1. orthorhombic Ca2Pd2Ge (Fdd2), r2SCAN-relaxed structure, c < a < b: r²SCAN ballistic conductance per area (across the (111) plane) 0.105 ×10¹⁵ S/m²